| Crystal | Case | Theory | Remark | Result |
|---|---|---|---|---|
| CH3CH(CH3)OH on chd-precovered Ru(0001) (1.9 chd/nm²) | 1.59 nm² cell, chd: 1,3-cyclohexadiene | r²SCAN+rVV10//rev-vdW-DF2 | the same calculation in rev-vdW-DF2 missed its lab check on clean surfaces | adsorption energy E_ads (negative = bound) -0.76 eV |
| aqueous cleavage of the Ti-N bond of Ti(OH)3-NHTi(OH)3 (a cluster model of the oxidised surface of a nitride of Ti) by two HF | 3 further explicit waters, etchant at 1 mol/L, its parts already together, a path on which the metal first binds the new group | ωB97M-V/SMD//B3LYP-D4 | this method missed its lab check; the metal has fewer neighbors than in many solids, so may react far more easily than its film; the metal may hold too few waters; ωB97M-V's barriers on metals are below measured ones; forms with a further bridge, which can be much lower, were left out | gas-phase ΔEel part of the activation Gibbs energy at 25 °C 42.6 kJ/mol; continuum solvation contribution to the Gibbs energy of activation at 25 °C 3.5 kJ/mol; ZPE contribution to ΔG‡ at 25 °C -11.6 kJ/mol; thermal correction to ΔH‡ at 25 °C (ZPE not included) 0.7 kJ/mol; contribution of the entropy of activation to ΔG‡ at 25 °C (−TΔS‡) -1.7 kJ/mol |
| a parallel bilayer of H-WTe2 in AbA BcB stacking | sites lettered from the bottom, anions in capitals | DFT-LDA | not checked against measurements | interlayer separation measured between the facing planes of atoms 3.359 Å; change in electrostatic potential from the bottom vacuum to the top vacuum -66.5 mV; rigid-layer shear mode frequency 15.7 cm^-1; out-of-plane rigid-layer mode frequency 22.4 cm^-1; splitting between the two highest valence bands at K 87 meV; ΔV (electrostatic potential averaged over atomic sites, top layer − bottom layer) -62.7 mV |
| amorphous In-Ga-O with In:Ga = 2:1 | O atom (bonded to 2 In and 2 Ga at 1.91 to 2.42 Å), defect-free, quenched sample 4 | r²SCAN with semicore states | such values missed their lab check; a learned potential made the glass | ¹⁷O QCC (C_Q) 3.09 MHz |